DFT results

* ⅔ H + ⅓ SH on Si(111): r2SCAN electron affinity (E_vac − EC) 4.26 eV
* H on diamond (111): HSE06 hybrid DFT electron affinity (E_vac − EC) -1.52 eV